We ran DFT (r2SCAN) on BaCa₂As₂ (P3̄m1, #164) and found that its density is 3.694 g/cm3, its mean nearest-neighbor separation is 3.052 Å, its cell length a is 4.881 Å, its lattice constant c is 8.003 Å and its As-site bond length averaged over the 4 nearest neighbours is 2.970 Å. When RbCu₃SSe (P3m1, #156) is calculated with DFT (r2SCAN), the density is 4.111 g/cm3, the mean nearest-neighbor separation is 2.393 Å, the cell length a is 5.242 Å, the lattice constant c is 6.571 Å and the Rb-site bond length averaged over the 6 nearest neighbours is 3.449 Å. When Mg₂Zn₃HgO₆ (C2, #5) is calculated with hybrid DFT (HSE06), the density is 7.179 g/cm3, the mean nearest-neighbor separation is 2.072 Å, the cell length a is 5.361 Å, the length of lattice vector b is 9.295 Å, the lattice constant c is 5.355 Å and the conventional unit-cell parameter β is 110.2 deg. When Mn2FeC6As6 (P-31m) is calculated with DFT (r2SCAN), the density is 3.612 g/cm3, the mean nearest-neighbor separation is 1.858 Å, the cell length a is 7.325 Å, the lattice constant c is 6.800 Å and the Fe-site bond length averaged over the 6 nearest neighbours is 1.846 Å. When Y2S3 (δ, P21/m) is measured, the density is 3.87 g/cm³. We ran DFT (r2SCAN) on Y₂S₃ (R3̄c, #167) and found that its density is 3.582 g/cm3, its mean nearest-neighbor separation is 2.709 Å, its cell length a is 6.895 Å, its lattice constant c is 18.51 Å and its Y-site bond length averaged over the 6 nearest neighbours is 2.749 Å. When Pb2ZnO3 (Immm) is calculated with hybrid DFT (HSE06), the density is 9.393 g/cm3, the mean nearest-neighbor separation is 2.188 Å, the cell length a is 3.580 Å, the length of lattice vector b is 3.936 Å, the lattice constant c is 13.24 Å and the Pb-site bond length averaged over the 7 nearest neighbours is 2.654 Å. When AgCuCdGeS₄ (I4̄, #82) is calculated with DFT (r2SCAN), the density is 4.726 g/cm3, the mean nearest-neighbor separation is 2.328 Å, the cell length a is 5.611 Å, the lattice constant c is 10.82 Å and the Ge-site bond length averaged over the 4 nearest neighbours is 2.247 Å. When NbInGa (Cmcm) is calculated with DFT (r2SCAN), the density is 8.359 g/cm3, the mean nearest-neighbor separation is 2.751 Å, the cell length a is 4.018 Å, the length of lattice vector b is 14.18 Å, the lattice constant c is 3.868 Å and the Ga-site bond length averaged over the 12 nearest neighbours is 2.956 Å.